[r²SCAN+D3(BJ)-ATM] GaNbO4 (P2/c), (001) surface, 12.4 Å film: electron affinity = 4.03 eV
[BEEF-vdW] orthorhombic Cd₂MgSSe₂ (Cmc2₁, no. 36), (1 0 0) surface, 18.9 Å thick layer: electron affinity = 4.54 eV
[DFT-PBEsol] tetragonal AsCaLi (P4/nmm, no. 129), (1 0 0) surface, 10.5 Å thick layer: electron affinity = 2.06 eV
[mBEEF] AuAsTe (Pnma), (010) surface, 9.0 Å film: electron affinity = 4.97 eV
[HSE12s] tetragonal La₂MgP₂ (P4/mbm, no. 127), (1 0 1) surface, 10.6 Å thick layer: electron affinity = 3.02 eV
[TASK] Br₂S₂Zr, Cl_Br in a sheet, 3.57% Cl doping (remark: doubtful: the result may have an error that comes from the set-up or the analysis): electron affinity = 4.24 eV
[DFT-HSE06] monoclinic AsBa₂SbZn (P2₁/m, no. 11), (1 0 0) surface, 14.9 Å thick layer: electron affinity = 2.33 eV
[DFT-HSE06] monoclinic BrHSTl₂ (P2₁/m, no. 11), (1 0 0) surface, 12.0 Å thick layer: electron affinity = 2.49 eV
[DFT-HSE06] rhombohedral CoF₆Os (R3̄, no. 148), (112̄0) surface, 5.2 Å thick layer: electron affinity = 5.86 eV
[DFT-HSE06] Mg2Cd3S3Te2 (R3m), (11-20) surface, 8.5 Å film: electron affinity = 3.61 eV
[MGGAC] FeHgO (C2/m), (100) surface, 4.3 Å film (remark: doubtful): electron affinity = 4.62 eV
[DFT-r2SCAN] monoclinic KTO (C2/c, no. 15), (0 0 1) surface, 10.5 Å thick layer: electron affinity = 2.21 eV
[BLYP] rhombohedral Au₂Bi₂InSb (R3m, no. 160), (112̄0) surface, 4.7 Å thick layer: electron affinity = 3.50 eV
[DFT-r2SCAN] monoclinic Ag₂BaS₂Se₂Sn (C2, no. 5), (1 0 0) surface, 12.3 Å thick layer: electron affinity = 3.90 eV
[DFT-r2SCAN] trigonal IrKS₂ (P3̄m1, no. 164), (112̄0) surface, 11.0 Å thick layer: electron affinity = 2.84 eV
[r²SCAN+D3(BJ)] monoclinic PtS₆Sn₂ (C2/m, no. 12), 2D slab, 2-layer: electron affinity = 4.88 eV